First-principles data

bcc W(110) on bcc V(110), listed from the bottom up, matched at 9:8 surface cells, strained by up to 0.1%, each crystal's close-packed rows turned from the last one's by 19°
functional: DFT-r2SCAN
remark: this method missed its lab check; an idealized interface
W_adh, W on V: 5.43 J/m^2